Simulation summary

r2SCAN+rVV10 with HSE06 band edges gives Ti2AlC(0001) on top of CsICl2(01-12) (remark: this method failed a lab check: a barrier's change between two metals on one substrate) an electron barrier height of 1.90 eV and a hole barrier height of 1.30 eV. r2SCAN with HSE06 band edges predicts that the CoAl–Cd2SeTe(110) interface (remark: this method failed a lab check: a barrier's change between two contacts on one III–V crystal; this method failed a lab check: a barrier's change between two nitrides or other such compounds on Si or Ge) has an electron barrier height of -0.0854 eV and a hole barrier height of 1.18 eV. r2SCAN+rVV10 with HSE06 band edges predicts that Fe(110) on Na2O(111) (antifluorite structure) has an electron barrier height of 2.46 eV. r2SCAN+rVV10 with HSE06 band edges predicts that Ta2N(11-2-1) on top of cubic CdS(110) (remark: this method failed a lab check: a barrier's change between two metals on one substrate) has an electron barrier height of -0.108 eV and a hole barrier height of 2.22 eV.